DFT results

ThRe₂Si₂ in I4/mmm by r²SCAN => theoretical density 12.32 g/cm^3, formation energy with respect to competing phases 94 meV/atom, cohesion energy 6.59 eV atom⁻¹, density of states at the Fermi energy 0.90 per eV per atom
RbTiBr₃ in P6₃/mmc by r²SCAN => volume per atom 31.2 A^3/atom
BaAgOS in C2/m by HSE06 => volume per atom 21.3 A^3/atom
KLiYF5 in P21/c by HSE06 => theoretical bandgap 9.56 eV
La₂Mn₂O₃S₂ in I4/mmm by r²SCAN => net magnetic moment μ 0.00 Bohr magnetons per atom
LiBa₂IrO₆ in Fm3̄m by r²SCAN => theoretical density 7.12 g/cm^3, formation energy with respect to competing phases -65 meV/atom, cohesion energy 5.00 eV atom⁻¹
α-PdCl2 in Pnnm by HSE06 => theoretical bandgap 2.32 eV
Rb₂WO₄ in P3̄m1 by PBE => formation enthalpy -2.20 eV atom⁻¹